Calculations on Li on Si's site in amorphous Si3N4 (mean over sites) with HSE06 (remark: this method missed its lab check in oxides; a learned potential made the glass; only 1 of 6 sites gave a value) yield a vertical charge transition level above the VBM, charge -2 to -1 of 0.53 eV and a -2 → -1 charge transition level below the conduction band bottom, atoms fixed in the relaxed structure of charge state -2 of 3.38 eV.